Task: estimate the RPBE result for AlB2-type ThSi2.
Answer: adsorption energy of H by RPBE 0.11 eV

Q: What does RPBE give for the (100) face of Hf6ScN8 (Fm-3m) (slab: large)?
A: The adsorption energy of H by RPBE is -0.45 eV, the adsorption energy of S by RPBE is -0.56 eV and the adsorption energy of H less that of S by RPBE is 0.12 eV.

Q: What does RPBE give for the (102) face of GaZn2CuTe4 (I-42m)?
A: The adsorption energy of H by RPBE is 0.43 eV.

Q: What does RPBE give for the (110) face of ordered W0.5Mo0.5Si2 (P4/mmm)?
A: The adsorption energy of H by RPBE is -0.30 eV, the adsorption energy of S by RPBE is -1.74 eV and the adsorption energy of H less that of S by RPBE is 1.44 eV.

Q: What does RPBE give for the (103) surface of HfTi2N3 (Immm)?
A: The adsorption energy of H by RPBE is -0.17 eV.

Q: What does RPBE give for the (100) face of Zn3LaAs3 (Pnma)?
A: The adsorption energy of H by RPBE is 0.78 eV.

Q: What does RPBE give for the (111) surface of L12 Ni3Pt (Pm-3m)?
A: The adsorption energy of H by RPBE is -0.38 eV, the adsorption energy of OH by RPBE is 0.13 eV and the adsorption energy of H less that of OH by RPBE is -0.50 eV.

Q: What does RPBE give for the (001) face of Ni6WTa (Pmm2)?
A: The adsorption energy of H by RPBE is -0.50 eV.

Q: What does RPBE give for the (110) surface of Pd3Te2 (Cmcm)?
A: The adsorption energy of H by RPBE is 0.02 eV, the adsorption energy of S by RPBE is -0.263 eV and the adsorption energy of H less that of S by RPBE is 0.28 eV.

Task: estimate the RPBE result for the (001) face of TaBa2O4 (I4/mmm).
Answer: adsorption energy of H by RPBE -0.53 eV

Task: estimate the RPBE result for the (010) face of long-period superstructure ε-SnCu3.
Answer: adsorption energy of H by RPBE -0.128 eV

Q: What does RPBE give for Hf5Ir3 (P63/mcm)?
A: The adsorption energy of H by RPBE is -0.767 eV.

Task: estimate the RPBE result for the (112) face of Cu2LaSb2 (P4/nmm) (slab: large).
Answer: adsorption energy of H by RPBE -0.412 eV, adsorption energy of CO by RPBE -0.56 eV and adsorption energy of H less that of CO by RPBE 0.15 eV

Task: estimate the RPBE result for the (10-10) face of Pd7B3 (P63mc).
Answer: adsorption energy of H by RPBE -0.09 eV

Task: estimate the RPBE result for Ni2ZrGe (Pnma) (slab: large).
Answer: adsorption energy of H by RPBE -0.48 eV, adsorption energy of S by RPBE -2.28 eV and adsorption energy of H less that of S by RPBE 1.80 eV

Task: estimate the RPBE result for the (001) face of AgMg4Sr (Pmma).
Answer: adsorption energy of H by RPBE -0.49 eV

Q: What does RPBE give for the (111) face of AuCu4Er (F-43m)?
A: The adsorption energy of H by RPBE is -0.34 eV, the adsorption energy of OH by RPBE is -1.27 eV and the adsorption energy of H less that of OH by RPBE is 0.93 eV.

Task: estimate the RPBE result for the (100) face of IrLaSi3 (I4mm).
Answer: adsorption energy of H by RPBE -0.28 eV, adsorption energy of CH3 by RPBE 0.49 eV and adsorption energy of H less that of CH3 by RPBE -0.77 eV

Q: What does RPBE give for Ni3Mg2Si Laves phase?
A: The adsorption energy of H by RPBE is -0.73 eV.

Q: What does RPBE give for the (10-10) face of Bi2AgPt (P-3m1)?
A: The adsorption energy of H by RPBE is 0.078 eV, the adsorption energy of CO by RPBE is -0.42 eV and the adsorption energy of H less that of CO by RPBE is 0.50 eV.

Task: estimate the RPBE result for Zr2Hf3Ge3 (P63/mcm).
Answer: adsorption energy of H by RPBE -1.30 eV, adsorption energy of OH by RPBE -1.978 eV and adsorption energy of H less that of OH by RPBE 0.68 eV

Q: What does RPBE give for the (100) face of Ti8C7N (Fm-3m) (slab: large)?
A: The adsorption energy of H by RPBE is -0.25 eV, the adsorption energy of N by RPBE is 0.22 eV and the adsorption energy of H less that of N by RPBE is -0.468 eV.

Task: estimate the RPBE result for the (100) surface of Fe5Co4Ge (C2/m).
Answer: adsorption energy of H by RPBE -0.388 eV

Q: What does RPBE give for Hf4N5 (I4/m) (remark: −0.24 eV on another face)?
A: The adsorption energy of H by RPBE is 0.11 eV.